Simulation summary

When Ni_3 on TiN(111) with the next N plane completely substituted by O (most stable configuration found, no reaction with the surface) is calculated with RPBE (remark: the same calculation in r2SCAN+rVV10 missed its lab check; an idealized termination), the energy gain per atom on clustering of isolated adatoms (positive if clustering is favourable) is 0.43 eV, the energy per metal atom referenced to the bulk phase of the metal is 1.79 eV and the cluster binding energy per atom with respect to atoms in vacuum (> 0 if bound) is 2.34 eV.
When a Ga atom (bonded to 5 O; to 4 O without the defect; 2.66 Å from the defect) at interstitial H (charge +1; as a hydroxyl; nearest metals In at 2.7 Å, Ga at 2.7 Å, In at 2.7 Å, Ga at 2.8 Å and In at 2.9 Å) in amorphous In-Ga oxide (In:Ga = 1:1) is calculated with HSE06 on r2SCAN geometries (remark: such values missed their lab check; a learned potential made the glass; includes a lasting rearrangement of the glass), the ⁷¹Ga quadrupole coupling constant (C_Q) is -11.9 MHz.
We ran r²SCAN on an In atom (neighbours O at 2.10, 2.15, 2.16, 2.26 and 2.50 Å; H at 2.10 Å; nearest metal Zn at 3.22 Å; 2.1 Å from the defect) at an O vacancy holding two H (charge +1; as two H on metals; the missing O was bonded to 4 In and 1 Zn; nearest metals Zn at 1.9 Å, In at 2.4 Å, In at 2.6 Å, In at 2.8 Å and In at 2.8 Å) in amorphous ternary oxide containing indium and zinc in a mole ratio of 5 to 1 (remark: a learned potential made the glass; the structure isn't a minimum in HSE06; this method's Ga and In couplings were 30 to 70% too small in two measured radicals; the isotropic part lacks core polarization; this form is never the stable one in HSE06) and found that its A_iso(¹¹⁵In) is -146 MHz, its principal hyperfine parameter A_ii of ¹¹⁵In (smallest in magnitude) is -115 MHz, its A_mid(¹¹⁵In) (hyperfine principal value of intermediate magnitude) is -157 MHz and its largest-magnitude principal value of the ¹¹⁵In hyperfine tensor is -164 MHz.
We ran rev-vdW-DF2 on Ru(CH2C(CH)CH2)(CO)3 adsorbed on Ru(10-15) (remark: this method missed its lab check; some starts fell apart, so it may be short-lived) and found that its E_f (vs. Ru(s), CH4(g), H2O(g), H2(g)) is 5.48 eV.
When layered hexagonal GaN doped with 33.3 cat% Nd, held flat (fully relaxed, single Ga32Nd16N48 SQS) is calculated with LDA (remark: not checked against measurements), the energy difference from the wurtzite phase, E − E_wurtzite is 290.3 meV per formula unit.
We ran a mean-field microkinetic model on rev-vdW-DF2 (worse than guessing on published processes) on thermal ALD of molybdenum by successive exposures of Mo(110) to cyclopentadienylmolybdenum dicarbonyl nitrosyl, HI and H2 (doses: 10 Pa for 2 s then 100 Pa for 10 s then 100 Pa for 10 s, with 5 s purges) (remark: this model missed its lab check; the model has no sink for the precursor's carbon, so any that stays limits growth; no growth of Mo, with solid C favoured; that may be false, as this functional puts deposition too far uphill) and found that its net Mo deposition per ALD cycle at 100 °C is 0.00 atoms/nm², its net Mo deposition per ALD cycle at 200 °C is 0.00 atoms/nm² and its net Mo deposition per ALD cycle at 300 °C is 0.00 atoms/nm².
We ran HSE06 on r2SCAN+rVV10 geometries on halite-structured Al0.67Sc0.33N with a cation-site Zn occupancy of 18.8% and compensating nitrogen vacancies making up 6.25% of the N sublattice (fully relaxed, single Al23Sc16Zn9N45 SQS) (remark: the same calculation in r2SCAN+rVV10 missed its lab check) and found that its energy difference from the wurtzite phase, E − E_wurtzite is 73.3 meV per formula unit.
We ran r2SCAN+rVV10 on R-stacked bilayer WS2 sliding from the AbA BcB to the AbA CaC configuration (biaxial strain of -1%, stacking sequence read from the bottom up, capital letters denote anions) (remark: this method missed its lab check) and found that its Frenkel–Kontorova width of a shear-type domain wall is 4.70 nm.
When gaseous i-C3F7 (name: heptafluoroisopropyl radical) is calculated with ωB97M-V//ωB97X-D3(BJ), the C 2p AO contribution to the ionized MO (vertical ionization) is 66 %, the F 2p AO contribution to the ionized MO (vertical ionization) is 26 %, the share of the vertical-ionization hole orbital not accounted for by the isolated atoms' occupied shells is 5 % and the r_rms of the orbital vacated on vertical ionisation is 1.3 Å.
We ran rev-vdW-DF2 on CH3C adsorbed on Si-terminated PtSi(011) (axes b < a < c) (remark: the surface itself rearranges) and found that its nearest surface Si distance from adsorbate C is 1.86 Å, its nearest surface Pt distance from adsorbate C is 2.40 Å, its C–C bond length in the adsorbate is 1.49 Å and its C–H bond length in the adsorbate is 1.10 Å.
When the etch step (*Ge)2(*GeBr)GeBr + Br2(g) → (*Ge)2GeBr2 + *GeBr2 (Br2 breaking the Ge-Ge dimer bond) on Ge(100)-(2×1), with one Br on each dimer atom (1.28 nm² cell) is calculated with HSE06-D3(BJ)//r2SCAN+rVV10 (remark: r2SCAN+rVV10 missed its lab check on barriers; a lower path may exist), the energy barrier from the adsorbed reactants to the transition state is 0.64 eV, the saddle-point energy relative to the separated-reactant asymptote is 0.34 eV, the backward activation energy E_a,b is 0.89 eV and the E_a,overall (largest value of later-state energy minus earlier-state energy) is 0.70 eV.
When the W(OH)F4 + H → WF4 + H2O reaction with all species adsorbed on W(110) is calculated with optB88-vdW//rev-vdW-DF2 (remark: this method puts whole depositions too far uphill), the ΔE_rxn (species adsorbed separately) is 0.82 eV.
We ran HSE06 on r2SCAN geometries on an O atom (bonded to 3 In and 1 Ga; to 2 In and 1 Ga without the defect; 3.85 Å from the defect) at interstitial H (charge +1; as a hydroxyl; nearest metals In at 2.4 Å, In at 2.7 Å, Zn at 2.8 Å, Ga at 2.8 Å and In at 2.9 Å) in InGaZnO4 (amorphous) (remark: such values missed their lab check; a learned potential made the glass) and found that its ¹⁷O quadrupolar coupling constant C_Q is 2.74 MHz.
When the model's 6 Si atoms bonded to three O and one C in the amorphous SiO2 in a stack of model 3 of the polar SiO2/4H-SiC interfaces is calculated with PBEsol on HSE06 geometries (remark: atoms' shifts narrowly missed their lab check; one small model of the interface; the frozen core made Si's shifts 12% too large in test molecules; includes this model's interface dipole), the mean initial-state Si 2p binding-energy shift (relative to the mean line inside the 4H-SiC) is 0.81 eV, the lowest initial-state Si 2p binding-energy shift (relative to the mean line inside the 4H-SiC) is 0.57 eV and the highest initial-state Si 2p binding-energy shift (relative to the mean line inside the 4H-SiC) is 1.11 eV.
When wurtzite ZnO with Cd on 25% of the cation sites ((0001) film at -1% biaxial strain, one quasi-random Zn36Cd12O48 cell, single domain) is calculated with r²SCAN (remark: not checked against measurements), the elastic constant C11 is 186 GPa, the elastic constant C12 is 123 GPa, the elastic constant C13 is 112 GPa, the elastic constant C33 is 202 GPa and the elastic constant C44 is 29 GPa.
We ran r²SCAN on an interstitial O2 molecule in amorphous In-Ga-Zn oxide (In:Ga:Zn = 1:4:1) (adjacent to a void, where the charge 0 state is a triplet O2 molecule with no metal bound to either O) (remark: a learned potential made the glass; not checked against measurements, and a related check on crystals missed; one site in one model) and found that its charge-state transition level (2-/0) under the CBM is 0.46 eV, its charge-state transition level (-/0) under the CBM is 0.44 eV and its charge-state transition level (2-/-) under the CBM is 0.49 eV.
When the reaction SiI* → I* + Si* on Ru/Si-terminated CsCl-type RuSi(110) is calculated with RPBE//rev-vdW-DF2, the transition-state energy relative to the adsorbed reactant is 0.63 eV.
When the gas-phase reaction between ScBr3 and SiH3 yielding ScBr2 and SiH3Br by abstraction is calculated with transition-state theory with Eckart tunneling on r2SCAN-D4//ωB97X-D3(BJ) (remark: not checked against measurements; in ωB97M-V at 300 °C it's limited by the products' separation, so only an upper bound; overstated, as the saddle lies below the reactants), the log₁₀ of the rate coefficient in cm³ molecule⁻¹ s⁻¹ at 100 °C in the high-pressure limit is -20.2, the log₁₀ of the rate coefficient in cm³ molecule⁻¹ s⁻¹ at 200 °C in the high-pressure limit is -18.0, the log₁₀ of the rate coefficient in cm³ molecule⁻¹ s⁻¹ at 300 °C in the high-pressure limit is -16.5 and the log₁₀ of the rate coefficient in cm³ molecule⁻¹ s⁻¹ at 400 °C in the high-pressure limit is -15.4.
When tetragonal (P42/nmc) Hf0.5Zr0.5O2 with Ga on 3.12% of the cation sites and Ta on 3.12% of the cation sites (stress-free, one quasi-random Hf15Zr15GaTaO64 cell) is calculated with HSE06 on r2SCAN+rVV10 geometries (remark: not checked against measurements), the HOMO energy relative to the polar Pca2_1 phase, anion-aligned is -0.14 eV and the ΔE_C relative to the polar Pca21 phase (aligned at the anions) is 0.15 eV.
We ran rev-vdW-DF2//r2SCAN+rVV10 on the reaction Al(hfac)2* + F* + Hhfac(g) → Al(hfac)3* + HF(g) at a top Al atom (originally bonded to 5 F) on alpha-AlF3(11-20) (surface unit cell of 1.39 nm²) (remark: not checked against measurements; a state may be metastable) and found that its reaction energy of the ligand uptake step is 1.36 eV.
We ran RPBE + transition-state theory with r2SCAN vibrations on an adsorbed Rh atom on Si-terminated RhSi(001) (MnP type) (ideal surface with the energetically preferred termination) (remark: the same calculation in r2SCAN missed its lab check on pure metals' adatoms; its lowest form is Si vacancy plus Si adatom plus Rh adatom; a lower path may exist; may depend on the cell's size; this ideal face wouldn't be stable in equilibrium) and found that its log10 of the defect diffusivity perpendicular to [010] in cm²/s at 300 °C is -15.7, its common logarithm of the surface mass-transport product δD (cm³/s) across [010] in stoichiometric material at 100 °C is -35.0, its common logarithm of the surface mass-transport product δD (cm³/s) across [010] in stoichiometric material at 300 °C is -26.4 and its common logarithm of the surface mass-transport product δD (cm³/s) across [010] in stoichiometric material at 400 °C is -24.0.
We ran r²SCAN on N on O's site in amorphous In-Ga-Zn oxide (In:Ga:Zn = 10:1:1) (at an O site originally bonded to In at 2.01 Å, In at 2.12 Å, In at 2.14 Å) (remark: a learned potential made the glass; not checked against measurements, and a related check on crystals missed; a single hole may be bound too weakly; one site in one model) and found that its charge-state transition level (0/+) under the CBM is 0.46 eV, its charge-state transition level (-/0) under the CBM is 0.05 eV, its charge-state transition level (0/+) referenced to the VBM is 0.58 eV and its charge-state transition level (-/0) referenced to the VBM is 0.98 eV.
When the gas-phase reaction SiCl3OCH(CH2N(CH3)2)(CH3) → SiCl3OC(CH2)(CH3) + HN(CH3)2 is calculated with ωB97M-V//PBE0-D3(BJ) (remark: not checked against measurements), the 298 K enthalpy of reaction is 82.3 kJ mol⁻¹.
We ran harmonic transition-state theory on rev-vdW-DF2 on the reaction O2* → 2 O* on Ir(111) precovered with 1.2 (MeCp) per nm² (1.61 nm² cell) (remark: this method missed its lab check on clean surfaces' barriers; any barrier to entering the layer is left out) and found that its log10(s_r) at 300 °C, with s_r the reactive sticking coefficient without blocking by the layer is 0.0.
When a free-standing GeO2(101) thin film (rutile, P42/mnm, 6 cation layers) (2×1 slab, coverage of 1 NH3 per 46 Å² on each face) is calculated with one-shot HSE06 on r2SCAN+rVV10 orbitals and geometries (remark: not checked against measurements; sensitive to the arrangement of H), the ionisation energy minus that of the adsorbate-free film (taken from the bulk valence band edge, mean of both sides) is -1.68 eV.
When the aqueous cleavage of the Si-N bond of SiH(NH2)2-NHSiH3 (a cluster model of hydrogen-rich nitride or polysilazane) by F⁻ (3 further explicit waters, etchant at 1 mol/L, associative path) is calculated with ωB97M-V/SMD//B3LYP-D4 (remark: this method missed its lab check; ωB97M-V's Si-N barriers are far below those from measured etch rates), the gas-phase electronic contribution to the activation free energy at 25 °C is -25.9 kJ mol⁻¹, the continuum solvation component of the Gibbs free energy barrier at 25 °C is 33.3 kJ mol⁻¹, the ΔZPVE term in ΔG‡ (25 °C) is 5.8 kJ mol⁻¹, the thermal enthalpy correction to ΔG‡ (excluding ZPE) at 25 °C is -2.2 kJ mol⁻¹ and the ΔG‡ − ΔH‡ at 25 °C (entropic term, −TΔS‡) is 58.1 kJ mol⁻¹.
When rutile TiO2 ((110) film clamped to the lattice of RuO2, space group Cmm2) is calculated with r2SCAN+rVV10 (remark: not checked against measurements), the mean bond distance around Ti is 1.944 Å, the minimum Ti bond distance d_min is 1.873 Å, the Ti effective coordination number is 5.5, the maximum Ti displacement from the ideal position is 0.17 Å and the maximum O displacement from the ideal position is 0.01 Å.
When the point defect Si(Ru) in CsCl-type ruthenium monoaluminide is calculated with RPBE (remark: not checked against measurements), the isotropic elastic dipole (positive for lattice expansion) is 1.6 eV.
We ran r2SCAN + T-matrix and Boltzmann transport on a vacancy on the C sublattice of C (carbon) [Fd-3m] (BTE-RTA, T = 300 K, q = +2, n_def = 1e20 cm⁻³, carrier-phonon scattering not included) (remark: this method missed its lab check on dopants that give free carriers; a lower structure may have been missed; this charge state may not be the stable one) and found that its vibrational frequency below which modes carry 50% of the phonon heat flux is 5.4 THz and its phonon MFP Λ at κ_cum/κ_L = 50% is 1400 nm.
We ran transition-state theory on HSE06-D3(BJ)//r2SCAN+rVV10 on the reaction [C2H3O2]* + Mo(cht)(CO)3 → [C2H3O2]Mo(cht)(CO)2* + CO (Mo(cht)(CO)3 = tricarbonyl(cycloheptatriene)molybdenum) at a full inhibitor layer of acetic acid (bound by AcOH + OH* → C2H3O2* + H2O; 5.4 per nm²), less one molecule per cell, on amorphous Al2O3 with 7.2 OH per nm² (1.11 nm² cell, gas at 10 Pa) (remark: not checked against measurements; from a constrained structure, not a true saddle; one patch of a glass that a learned potential made; the reference layer relaxed to a lower form; the slab has a lower form; with estimated vibrations) and found that its activation energy for reaction out of the adsorbed state from the Arrhenius equation at 250 °C is 1.81 eV, its base-10 logarithm of the unimolecular rate constant from the adsorbed state in s⁻¹ at 250 °C is -5.6, its log10 of the reverse rate constant in s⁻¹ at 250 °C is 6.0 and its log10 γ (γ = reaction probability per collision) at 250 °C is -15.8.
When the gas-phase dissociative electron attachment e⁻ + InMe(Me-amd) → In(Me-amd) + CH3⁻ (Me-amd: N,N'-dimethylacetamidinato) is calculated with r2SCAN-D4//ωB97X-D3(BJ) (remark: not checked against measurements), the E_th (thermochemical, 0 K) is 1.00 eV.
We ran optB88-vdW//rev-vdW-DF2 on the reaction Al(CH3)F2* → Al(CH3)F* + F* on Al/Ir-terminated IrAl(110) (remark: the same calculation in rev-vdW-DF2 missed its lab check) and found that its transition-state energy relative to the adsorbed reactant is 0.71 eV and its E_TS relative to the gas-phase reactant is -1.42 eV.